Within PBE, CaRh2O4 (Fd-3m) is found to have a mean electronic dielectric constant ε∞ of 7.193. a (11-20)-oriented TaWN2 surface (#156) (film thickness 9.2 Å) was studied in PBEsol (remark: doubtful: it includes the strain energy of another functional's geometry), where its γ_surf equals 1.51 J/m².